DFT results

ωB97M-V/C-PCM//B3LYP-D4 gives the aqueous cleavage of the Sn-O bond of Sn(OH)3-OGa(OH)2(H2O) (a cluster model of an oxide of In, Ga, Zn or Sn, such as IGZO or ITO) by water (3 extra explicit H2O, pure water, hydrolysis reaction) (remark: this method missed its lab check; includes the metal's uptake of water; the metal may hold too few waters; forms with a further bridge, which can be much lower, were left out) a Gibbs energy of the reactant complex relative to the separated reactants (25 °C) of -79.7 kJ/mol and a Gibbs energy of the product complex relative to the separated reactants (25 °C) of -54.6 kJ/mol.
r²SCAN ΔSCF on r²SCAN+rVV10 geometries predicts that an F atom (bonded to W; one of 6 alike) of intact adsorbed WF6 on bare GaAs(110) (coverage 0.74 per nm²) (remark: not checked against measurements; less sure, as electrons probably drifted into a level that the hole pulls down) has a core-level F 1s binding-energy shift (relative to F bonded to W in gaseous WF6) of -3.28 eV and a final-state (screening) part of the F 1s shift (relative to F bonded to W in gaseous WF6) of -2.15 eV.
DD-r²SCAN predicts that a complex of a substitutional phosphorus impurity at the silicon site and a hydrogen interstitial in alpha-quartz SiO₂ (P3₂21) (N↑ − N↓ equivalent to 0 μB at q = 0 and 1 μB at q = -1) (remark: one charge is never the lowest (negative U)) has a mass-weighted displacement ΔQ between the charge states (0/-1) of 5.87 amu^½ Å and a largest displacement of an atom between the charge states (0/-1) of 0.68 Å.
transition-state theory on rev-vdW-DF2 with r²SCAN+rVV10's prefactor gives an isolated H adatom on clean anatase TiO₂(101) (remark: the same calculation in r2SCAN+rVV10 missed its lab check on barriers) a rate per path of hopping in the easiest direction (25 °C) of 3300 s⁻¹, a rate per path of hopping in the easiest direction (100 °C) of 270000 s⁻¹, a rate per path of hopping in the easiest direction (250 °C) of 4.1e+07 s⁻¹ and a rate per path of hopping in the easiest direction (400 °C) of 6.7e+08 s⁻¹.